First-principles data

Compound & Case & Functional & Net spin on the atom (in its Voronoi cell) [electrons] & Net s spin on the atom (in its PAW sphere) [electrons] & Net p spin on the atom (in its PAW sphere) [electrons] & Net d spin on the atom (in its PAW sphere) [electrons] \\
\hline
monoclinic hafnium dioxide & Nb$_{Hf}$–Zr$_{Hf}$ complex, charge -1, spin 1, about C1 symmetry, nucleus: Nb with 7 O at 2.11 to 2.28 Å, part of the defect and with the most spin & DFT-HSE06 & 1.487 & 0.010 & 0.013 & 1.423 \\